Simulation summary

According to LAK on r2SCAN geometries, an In atom (with a share of the trapped electrons; neighbours O at 2.12, 2.15, 2.18 and 2.32 Å; nearest metal Ga at 2.81 Å; 1.89 Å from the defect) at an O vacancy (charge 0; the missing O was bonded to 1 In and 2 Ga; nearest metals Ga at 1.5 Å, In at 1.9 Å, Ga at 2.7 Å, Zn at 3.2 Å and Zn at 3.3 Å) in low-density a-InGaZnO4 (ρ = 4.75 g/cm³) (remark: such values missed their lab check, which had only other elements; a learned potential made the glass) has a C_Q (e²qQ/h) of ¹¹⁵In of 153 MHz and an electric field gradient asymmetry parameter of 0.04.